First-principles data

Within r²SCAN+U, ScVF6 [No. 225] is found to have a calculated lowest direct bandgap of 1.88 eV.
CuZr2N3 [No. 160] was studied in HSE06, where its calculated lowest direct bandgap equals 2.70 eV.